{"formula": "strontium zirconium tin oxide Sr2ZrSnO6", "sg": "#87", "xc": "revPBE", "remark": "doubtful: it includes the strain energy of another functional's geometry", "energy relative to the Amm2 structure [meV/atom]": -40.32}
{"formula": "cubic barium titanate", "sg": "#221", "xc": "SevenNet-0 (machine-learned potential)", "energy relative to the Amm2 structure [meV/atom]": 13.27}
{"formula": "Pb2SSe", "sg": "#123", "xc": "GGA-PBE", "remark": "doubtful: it includes the strain energy of another functional's geometry", "energy relative to the Amm2 structure [meV/atom]": -42.19}
{"formula": "barium strontium zirconium oxide BaSrZr2O6", "sg": "#65", "xc": "GGA-PBE", "energy relative to the Amm2 structure [meV/atom]": 0.06}
{"formula": "MgZnO2", "sg": "P3m1", "xc": "PBE+D3", "remark": "doubtful: it includes the strain energy of another functional's geometry", "energy relative to the Amm2 structure [meV/atom]": -7.88}
{"formula": "lead zirconate", "sg": "#62", "xc": "MACE-MPA-0 (machine-learned potential)", "remark": "doubtful", "energy relative to the Amm2 structure [meV/atom]": 0.66}
{"formula": "barium tin titanium oxide Ba2SnTiO6", "sg": "#225", "xc": "GGA-PBE", "energy relative to the Amm2 structure [meV/atom]": 0.89}
{"formula": "strontium zirconium titanium oxide Sr2ZrTiO6", "sg": "#99", "xc": "GGA-PBE", "energy relative to the Amm2 structure [meV/atom]": 7.86}
{"formula": "intermetallic PtCu", "sg": "#123", "xc": "PET-OMat-S (machine-learned potential)", "energy relative to the Amm2 structure [meV/atom]": -164.3}
{"formula": "potassium lanthanum hafnium oxide KLaHf2O6", "sg": "#225", "xc": "revPBE", "remark": "doubtful: it includes the strain energy of another functional's geometry", "energy relative to the Amm2 structure [meV/atom]": 96.79}
{"formula": "barium titanium sulfide", "sg": "#99", "xc": "SCAN", "energy relative to the Amm2 structure [meV/atom]": 2.60}
{"formula": "barium lead zirconium oxide BaPbZr2O6", "sg": "#65", "xc": "GGA-PBEsol", "remark": "doubtful: it includes the strain energy of another functional's geometry", "energy relative to the Amm2 structure [meV/atom]": 7.97}
{"formula": "PZT 50/50", "sg": "#160", "xc": "RPBE", "remark": "doubtful: it includes the strain energy of another functional's geometry", "energy relative to the Amm2 structure [meV/atom]": 2.30}
{"formula": "BaCaZr2O6", "sg": "Imm2", "xc": "GGA-PBEsol", "energy relative to the Amm2 structure [meV/atom]": -36.03}
{"formula": "lead strontium zirconium oxide PbSrZr2O6", "sg": "#123", "xc": "GGA-PBEsol", "remark": "doubtful: it includes the strain energy of another functional's geometry", "energy relative to the Amm2 structure [meV/atom]": 23.87}
{"formula": "CsNbO3", "sg": "R3m", "xc": "GGA-PBE", "energy relative to the Amm2 structure [meV/atom]": 73.59}